DFT results

| Compound | Case | Functional | Remark | Result |
|---|---|---|---|---|
| Si on N's site with added H near the interface of Si3N4 on the polar faces of GaN | 3.9 Å into the GaN from interface 1, the Ga face, (0001), of GaN against Si3N4 | DFT-r2SCAN | one site in one model; includes a wider rearrangement of the stack; its depth differs with its charge; not checked against measurements | hydrogen binding energy referenced to the isolated atom in the n-type limit (Fermi energy at the CBM of GaN, positive if favorable) 1.36 eV |
| Sn on Ga's site with added H near the interface of amorphous Al2O3 on β-Ga2O3(-201) | 7.0 Å on the β-Ga2O3 side of interface 1 | DFT-r2SCAN | one site in one model; its depth differs with its charge; not checked against measurements | binding energy (positive if bound) relative to a free H atom (Fermi level at the VBM of β-Ga2O3) 3.99 eV; binding energy (positive if bound) relative to a free H atom (Fermi level at mid-gap of β-Ga2O3) 2.48 eV; binding energy (positive if bound) relative to a free H atom (Fermi level at the CBM of β-Ga2O3) 0.97 eV |